MgPt3(112) (space group I4/mmm) by r2SCAN+rVV10 → surface energy 2.10 J/m²
ordered Cd0.5Zn1.5AsCl (space group Pmc21) by HSE06 hybrid DFT → calculated band gap 2.29 eV